formula  symmetry  system  method  remark  result
interstitial O in amorphous In-Ga-Zn oxide (In:Ga:Zn = 3:1:1)  -  Fermi level at the conduction band minimum, against ½O2  HSE06 (relaxed in HSE06)  a learned potential made the glass; not checked against measurements, and a related check on crystals missed  standard deviation over sites of the formation energy (charge 0) 0.23 eV
ZrB2  P6/mmm  Cr migration by the vacancy mechanism, on Zr's site, paired with a vacancy of Zr  PBEsol on r²SCAN geometries  not checked against measurements; may not be converged with the cell's size  solute-vacancy binding energy (positive if they attract) 0.41 eV
adsorbed N2H4 on Ir(211) (cyclopentadienyl precoverage 1.6 nm⁻²)  -  slab cell with a surface area of 1.82 nm²  r²SCAN+rVV10//rev-vdW-DF2  the same calculation in rev-vdW-DF2 missed its lab check on clean surfaces; the clean surface's cell may differ in width  change in adsorption energy from the clean surface (positive if weaker) 0.47 eV
zinc-blende ZnS  -  nickel diffusing interstitially, path: the lowest for long-range travel, charge 0  HSE06 hybrid DFT  not checked against measurements  migration barrier 0.72 eV; migration volume (positive if pressure raises the barrier) 0.4 Å³; slope of the migration barrier with tensile biaxial strain in the (001) plane (minimum over orientations) -2 meV/%; slope of the migration barrier with tensile biaxial strain in the (001) plane (maximum over orientations) -1 meV/%; slope of the migration barrier with tensile strain under uniaxial stress along [110] (minimum over orientations) -19 meV/%; slope of the migration barrier with tensile strain under uniaxial stress along [110] (maximum over orientations) 18 meV/%
hydroxylated m-HfO2(-111) with terminal and bridging OH coverages of 2.3 and 2.3 nm⁻²  -  surface Hf atom (bonded to 6 O, and to F of the adsorbate; 1.8 Å below the adsorbate-free surface's top heavy atom) beside intact adsorbed CH3F, 0.76 nm⁻² coverage  r²SCAN on r²SCAN+rVV10 geometries  -  Bader charge of Hf (ground state) 2.66 e; Bader charge of Hf (with the core hole, counting its charge) 2.81 e
antiparallel bilayer of H-WTe2 on ZrS2 in AbC AcA stacking  -  sites labeled bottom to top, uppercase for anions and lowercase for cations, strained to the same lattice parameter  rev-vdW-DF2  not checked against measurements; rough, as the gap is nearly or fully closed; sensitive to the choice of valence shells  interlayer spacing between the facing atomic planes 3.113 Å
a-In–Ga–Zn–O with cation ratio In:Ga:Zn = 3:2:1  -  O atom (bonded to 2 In, 1 Ga and 1 Zn at 1.89 to 2.31 Å), defect-free, melt-quenched sample 7  LAK on r²SCAN geometries  such values missed their lab check; a learned potential made the glass  quadrupole coupling C_Q of ¹⁷O 2.18 MHz
amorphous indium-zinc oxide (1:2 In:Zn)  -  O atom (bonded to 1 In and 3 Zn; 2.54 Å from the defect) at interstitial H (charge -1; as a hydroxyl; nearest metals Zn at 2.4 Å, In at 2.5 Å, Zn at 2.6 Å, In at 2.7 Å and Zn at 2.7 Å)  r2SCAN meta-GGA  such values missed their lab check; a learned potential made the glass; it may ionize in a larger cell; metals trap two of the electrons, and in HSE06 such forms are almost never as stable as charge +1  quadrupole coupling C_Q of ¹⁷O 2.22 MHz; field-gradient asymmetry η 0.26
rock-salt MgO  -  lead incorporated on the magnesium sublattice (PbMg), charge +1, spin 1/2, about Oh symmetry, nucleus: Pb with 6 O at 2.24 Å, part of the defect and with the most spin  DD-PBE0 on HSE06 geometries  -  net spin on the atom (in its Voronoi cell) 0.302 electrons
(CH3)2NNH2(a) → N(CH3)2(a) + NH2(a) on oxygen-precovered molybdenum (110) at 10.7 O nm⁻²  -  simulation cell of 1.12 nm² in the surface plane  harmonic transition-state theory on optB88-vdW//rev-vdW-DF2  the same calculation in rev-vdW-DF2 missed its lab check on clean surfaces' barriers; the layer has a lower arrangement that the search missed; any barrier to entering the layer is left out  log10 of the reaction probability per collision from the gas (300 °C, if the layer doesn't block it) 0.0
HfZrO4  Pc  Al on Zr's site next to F on O's site, polar orthorhombic phase, Hf and Zr in alternate (001) planes, charge +1, spin 1/2, on the O site with 2 Hf and 1 Zr at a mean 2.11 Å, about C1 symmetry, nucleus: Hf with 7 O at 2.05 to 2.29 Å, 3.64 Å from the atom with the most spin  r²SCAN on HSE06 geometries  a lower, rearranged state exists; the isotropic part lacks core polarization  isotropic ¹⁷⁷Hf hyperfine coupling a -4.88 MHz; axial ¹⁷⁷Hf hyperfine coupling b (A∥ = a + 2b) 0.33 MHz
cleavage of the Cr(CO)3(NH3)–CO bond in gas-phase Cr(CO)4(NH3)  -  -  PBE0-D3(BJ)//ωB97X-D3(BJ)  not checked against measurements  bond dissociation energy at 0 K 1.63 eV
the gas-phase insertion IrH(CO)4 + SiCl2 → Ir(SiHCl2)(CO)4  -  -  PBE0-D3(BJ) on a saddle from the learned potential OrbMol-v2  not checked against measurements; DFT didn't confirm this saddle  transition-state electronic energy relative to the separated reactants (singlet path) 95.9 kJ/mol
R3m InGaZnO4 with Tl substituted for 6.25% of the Zn atoms (7.7×10²⁰ cm⁻³)  -  periodically doped crystal, Ga and Zn segregated by layer, neutral dopants, cell held at the pristine r2SCAN size and shape, no spin-orbit interaction  LAK on r²SCAN geometries  the same calculation in HSE06 missed its lab check; the mass is rough, as the band is strongly mixed  optical effective mass of the electrons 0.449 m_e; unscreened plasma energy 1.53 eV
oxygen vacancy near the Al2O3/Ge(001) interface  -  defect 0.4 Å deep in amorphous Al2O3 from its interface (no. 1) with the top surface of (001)-oriented Ge, at a site with bonds to 1 Al and 2 Ge  HISS  one site in one model; one charge is only metastable; includes a wider rearrangement of the stack; the carrier is trapped on other atoms nearby; its rebonding leaves an atom further out short of a bond; not converged with the cell's size; the same calculation in HSE06 missed its lab check  transition level above valence band of Ge (0/-1) 1.72 eV; transition level above valence band of Ge (0/-2) 1.25 eV
Zr adatom defect in free-standing monolayer h-BN  -  -  r²SCAN+rVV10  not checked against measurements  formation energy when neutral (from hcp Zr) 4.93 eV